Crystal, Case, Functional, Remark, "N_broken (back bonds, per cell)"
initially clean Si(100)-p(2×2) with buckled dimers after adsorption of 6.8 S atoms per nm², surface area of 1.18 nm² per cell, r2SCAN+rVV10, "a rebuilt layer, which a real surface needn't reach", 6
HF-loaded (1.0 per nm²) GaN(10-10) with one F bound to each top Ga and one H bound to each top N, surface area of 0.99 nm² per cell, r2SCAN+rVV10, -, 0
hydroxylated m-ZrO2(001) (7.5 bridging OH nm⁻²) after exchange of 7.5 OH nm⁻² for F, surface area of 1.07 nm² per cell, r2SCAN+rVV10, -, 0
"NiAl(110) surface carrying 4.3 adsorbed nitrogen atoms per nm², with no adsorbates beforehand", surface area of 0.92 nm² per cell, r2SCAN+rVV10, "a rebuilt layer, which a real surface needn't reach", 28
"initially bare Mo(211), after adsorbing 12.4 Br per nm²", 0.97 nm² cell, r2SCAN+rVV10, "a rebuilt layer, which a real surface needn't reach; r2SCAN+rVV10's magnetism here may be an artefact", 5
"Ge(110), with one H on each top Ge atom, after adsorbing 0.7 O per nm²", 1.36 nm² cell, r2SCAN+rVV10, -, 0
"initially bare monoclinic WO3(001), after adsorbing 3.7 HF per nm²", 1.08 nm² cell, r2SCAN+rVV10, -, 0
"initially bare Rh(100), after adsorbing 7.0 Br per nm²", 1.15 nm² cell, r2SCAN+rVV10, its electronic state is in doubt; r2SCAN+rVV10's magnetism here may be an artefact, 0
restructured clean β-Ga2O3(010) after O-to-F exchange of 7.3 O nm⁻² at 2 F per O removed, surface area of 1.37 nm² per cell, r2SCAN+rVV10, "a rebuilt layer, which a real surface needn't reach", 10
"(11-20) face of 4H-SiC, initially bare, after uptake of 1.9 Cl per square nanometre", surface area of 1.07 nm² per cell, r2SCAN+rVV10, -, 0
"initially bare rutile SnO2(110), after replacing 4.7 O per nm² by S", surface area of 1.29 nm² per cell, r2SCAN+rVV10, sensitive to the slab's thickness, 0
"RuAl(110) surface carrying 4.0 adsorbed oxygen atoms per nm², with no adsorbates beforehand", surface area of 1.00 nm² per cell, r2SCAN+rVV10, "a rebuilt layer, which a real surface needn't reach; r2SCAN+rVV10's magnetism here may be an artefact", 32